Crystal & Method & Remark & Result \\
\hline
Bi$_{2}$Se$_{3}$(0001) with a TiSi$_{2}$(010) (Cmcm) overlayer & r2SCAN+rVV10 with HSE06 band edges & this method failed a lab check: a barrier's change between two metals on one substrate & p-type SBH 1.31 eV \\
HfO$_{2}$/Zr$_{3}$Y interface & r2SCAN with HSE06 band edges & a learned potential made the glass; doubtful & p-type SBH 4.50 eV \\
BaZrO$_{3}$/4H-SiC interface & r2SCAN with hybrid band edges & a learned potential made the glass & VBO (hole barrier) 1.98 eV \\
SiO$_{2}$/Lu interface & r2SCAN with HSE06 band edges & a learned potential made the glass; doubtful & p-type SBH 5.94 eV \\
Ir3Ca on amorphous Al2O3 & r2SCAN with HSE06 band edges & a learned potential made the glass; doubtful & p-type SBH 4.84 eV \\
Al$_{0.6}$Hf$_{0.4}$O$_{1.7}$/4H-SiC interface & r2SCAN with hybrid band edges & a learned potential made the glass & VBO (hole barrier) 2.73 eV \\
ZrO$_{2}$/Ru$_{3}$Zr interface & r2SCAN with HSE06 band edges & a learned potential made the glass; doubtful & p-type SBH 3.73 eV \\
Ta$_{0.9}$Si$_{0.1}$O$_{2.45}$/4H-SiC interface & r2SCAN with hybrid band edges & a learned potential made the glass & VBO (hole barrier) 2.34 eV \\
PbTe(110) with a PrHg(110) overlayer & r2SCAN+rVV10 with HSE06 band edges & this method failed a lab check: a barrier's change between two metals on one substrate; 4f levels left out & p-type SBH 0.758 eV \\
SiO$_{2}$/GaNi interface & r2SCAN with HSE06 band edges & a learned potential made the glass; doubtful & p-type SBH 4.86 eV \\
Al$_{2}$O$_{3}$/IrLu interface & r2SCAN with HSE06 band edges & a learned potential made the glass; doubtful & p-type SBH 4.66 eV \\
HfO$_{2}$/CuTa interface & r2SCAN with HSE06 band edges & a learned potential made the glass; doubtful & p-type SBH 3.95 eV \\
HfO$_{2}$/Y interface & r2SCAN with HSE06 band edges & a learned potential made the glass; doubtful & p-type SBH 4.56 eV \\
Al$_{2}$O$_{3}$/NbTi interface & r2SCAN with HSE06 band edges & a learned potential made the glass; doubtful & p-type SBH 4.51 eV \\
Hf$_{x}$Si$_{1-x}$O$_{2}$ (x = 0.8)/GaN interface & r2SCAN with hybrid band edges & a learned potential made the glass & VBO (hole barrier) 1.19 eV \\
ZrO$_{2}$/Ag$_{3}$Sn interface & r2SCAN with HSE06 band edges & a learned potential made the glass; doubtful & p-type SBH 3.73 eV \\
HfO$_{2}$/Co$_{3}$Ir interface & r2SCAN with HSE06 band edges & a learned potential made the glass; doubtful & p-type SBH 3.52 eV \\
Al$_{2}$O$_{3}$/PdTa interface & r2SCAN with HSE06 band edges & a learned potential made the glass; doubtful & p-type SBH 4.08 eV \\
Al$_{2}$O$_{3}$/Ti$_{3}$Tc interface & r2SCAN with HSE06 band edges & a learned potential made the glass; doubtful & p-type SBH 4.60 eV \\
Ga$_{0.6}$Zr$_{0.4}$O$_{1.03}$N$_{0.44}$/GaN interface & r2SCAN with hybrid band edges & a learned potential made the glass & VBO (hole barrier) -0.0760 eV \\
AlAu on amorphous SiO2 & r2SCAN with HSE06 band edges & a learned potential made the glass; doubtful & p-type SBH 5.07 eV \\
Al3Ir on amorphous ZrO2 & r2SCAN with HSE06 band edges & a learned potential made the glass; doubtful & p-type SBH 4.25 eV \\
ZrO$_{2}$/Ta$_{3}$Co interface & r2SCAN with HSE06 band edges & a learned potential made the glass; doubtful & p-type SBH 3.90 eV \\
ZrO$_{2}$/Ti$_{3}$Mo interface & r2SCAN with HSE06 band edges & a learned potential made the glass; doubtful & p-type SBH 4.14 eV \\